PBE0-D3(BJ) run on the gas-phase reaction InHCl2 → InHCl + Cl finished: d(In-Cl) to the leaving ligand in the reactant = 2.314 angstrom, total Wiberg-Mayer bond index to the leaving ligand = 0.92, inverse compliance constant of the breaking bond = 215 N/m, Q_Bader(L), L = leaving ligand, reactant geometry = -0.58 e, vertical bond dissociation energy, electronic energy only = 392 kJ/mol
PBE0-D3(BJ) run on the gas-phase reaction InCl2(OH) → InCl(OH) + Cl finished: d(In-Cl) to the leaving ligand in the reactant = 2.308 angstrom, total Wiberg-Mayer bond index to the leaving ligand = 0.90, inverse compliance constant of the breaking bond = 219 N/m, Q_Bader(L), L = leaving ligand, reactant geometry = -0.57 e, vertical bond dissociation energy, electronic energy only = 366 kJ/mol